Simulation summary

Si(100)-(2×1):H (one H on each dimer atom) with 5.1 H per nm² replaced by I, reaction H(surface) + HI(g) → I(surface) + H2(g), in-plane supercell area: 1.18 nm2; r2SCAN+rVV10 (remark: this method missed its lab check on metals); mean reaction energy (from zero up to this coverage) -0.89 eV; mean reaction energy (from 3.4 per nm² up to this coverage) -0.75 eV